Simulation summary

r2SCAN run on ordered Mg0.5Zn0.5O in Pna2_1 finished: density = 4.28 g/cm³, energy above competing phases = 52 meV/atom, cohesive energy = 4.47 eV/atom